| Compound | Space group | Method | Result |
|---|---|---|---|
| SrPdIn | P-62m | PET-OMat-S (machine-learned potential) | shear modulus (VRH average) 20.59 GPa; Hill-averaged Young's modulus 54.51 GPa; C11 74.90 GPa; C12 35.23 GPa; C13 43.98 GPa; C33 67.62 GPa |
| MgNi₂Si₂ | Cmcm | MACE-MPA-0 (machine-learned potential) | shear modulus (VRH average) 28.26 GPa; Hill-averaged Young's modulus 78.40 GPa; Poisson's ratio (Voigt–Reuss–Hill average) 0.387; longitudinal acoustic velocity (polycrystalline average) 5.782 km s⁻¹; vt (polycrystal) 2.481 km s⁻¹; Debye temperature from elastic constants 343.8 K |